DFT-r2SCAN gives a substitutional Li impurity at the Cu site (Li_{Cu}) (site 1 of 2) in strontium copper oxide Sr2Cu3O5 (Cmmm) (1 of 12 replaced) a density of states within about 0.4 eV of the Fermi level of 0.230 states/eV per atom.